Calculated properties

Hf2TaSe6, neutral Se vacancy in a sheet, 36-atom cell
functional: HSE06
remark: doubtful: the average over energy may be far from the value at the Fermi level itself, and can even change the other way
DOS near E<sub>F</sub> (about ±0.4 eV): 0.348 states/eV per atom

Hf2TeSe5 (space group Pm)
functional: rVV10
average distance from Te to its 4 nearest neighbors: 2.920 Å
average distance from Se to its 4 nearest neighbors: 2.789 Å

NbWSe<sub>2</sub>Te<sub>2</sub> (space group P3m1, No. 156), vanadium on the Nb site (next to 3 Se and 3 Te), 25% V-doped
functional: rev-vdW-DF2
lattice parameter a: 3.477 Å
c-axis lattice parameter: 26.92 Å
⟨d<sub>NN</sub>⟩ (dopant site, 6-fold coordination): 2.606 Å
per-atom volume change ΔV/V<sub>0</sub>: -0.992 %

La<sub>8</sub>IrPt<sub>5</sub> (space group I-4, No. 82), Hf on the La site (Hf<sub>La</sub>) (next to 3 Pt), 12.5% Hf-doped
functional: r2SCAN+rVV10
DOS near E<sub>F</sub> (about ±0.4 eV): 0.750 states/eV per atom

LiRhGa<sub>2</sub> (space group Fm-3m, No. 225), Fe on the Rh site (Fe<sub>Rh</sub>), substituted fraction x = 1/8
functional: HSE06
substitution energy: 2.15 eV

CaIrNiP<sub>2</sub> (space group I-4m2, No. 119)
functional: optB88-vdW
min. optical phonon freq. at Γ (imag. as negative): 84.18 cm⁻¹

NbCo4Al5 (space group P4/mmm), (110) surface, 8.0 Å film
functional: MACE-MPA-0 (machine-learned potential)
γ<sub>surf</sub>: 2.00 J/m²

Ni<sub>4</sub>AgPdSn<sub>8</sub> (space group C2/m, No. 12)
functional: MACE-MPA-0 (machine-learned potential)
incompressibility: 81 GPa